TiZrBa$_2$O$_6$ [#123], ε$_{biax}$ = -1% in the (110) plane by PET-OMat-S+D3(BJ) (machine-learned potential) => energy relative to the unstrained cell 2.917 meV/atom, mean in-plane stress, positive in tension -3.427 GPa
rock-salt titanium nitride [#225], ε$_{biax}$ = +1.5% in the (001) plane by PET-OMAD-S (machine-learned potential) => energy relative to the unstrained cell 8.303 meV/atom, mean in-plane stress, positive in tension 9.178 GPa